Simulation summary

r2SCAN meta-GGA gives InCuRu<sub>2</sub>Sc<sub>4</sub> (R-3m) an ε″ (interband, 0.5 eV) of 50, an ε″ (interband, 0.75 eV) of 48, an ε″ (interband, 1 eV) of 31, an ε″ (interband, 1.25 eV) of 18, an ε″ (interband, 1.5 eV) of 13 and an ε″ (interband, 2 eV) of 13.
r2SCAN meta-GGA gives Ru<sub>2</sub>Y<sub>2</sub>Si (C2/c) a bulk modulus of 121 GPa.
r2SCAN meta-GGA predicts that AlGaNi<sub>4</sub> (C2/m) has an absorption cross section per unit volume of a small sphere in water from 400 to 700 nm of 24 μm²/μm³ and an absorption cross section per unit volume of a small sphere in water from 700 to 1350 nm of 5.7 μm²/μm³.
HSE06 hybrid DFT predicts that Cu<sub>2</sub>(CH<sub>4</sub>N<sub>2</sub>S)(CN)<sub>2</sub> (P2<sub>1</sub>) has a calculated band gap E<sub>g</sub> of 3.2 eV.
r2SCAN meta-GGA gives CaSiB<sub>2</sub>O<sub>6</sub> (R-3) a first-order pressure coefficient of the electronic gap of 11.2 meV/GPa, a calculated band-gap deformation potential dE_g/d ln V of -1.60 eV, a calculated slope of the minimum direct gap vs. ln(V/V<sub>0</sub>) of -0.72 eV and a hydrostatic bulk modulus of 143 GPa.
r2SCAN meta-GGA predicts that Ga<sub>3</sub>Zn<sub>9</sub>W<sub>2</sub> (P-3m1) has a W 5d contribution to N(E<sub>F</sub>) in states per eV per W atom of 0.47, a Zn 3d contribution to N(E<sub>F</sub>) in states per eV per Zn atom of 0.007, a Ga 4s contribution to N(E<sub>F</sub>) in states per eV per Ga atom of 0.023 and a Ga 4p contribution to N(E<sub>F</sub>) in states per eV per Ga atom of 0.29.
HSE06 hybrid DFT predicts that Sn<sub>2</sub>B<sub>2</sub>O<sub>5</sub> (P1) has a calculated band gap E<sub>g</sub> of 3.2 eV.
HSE06 hybrid DFT gives NpLi<sub>2</sub>Rb<sub>2</sub>Se<sub>4</sub> (C2/m) a calculated E<sub>g</sub>^dir of 2.33 eV.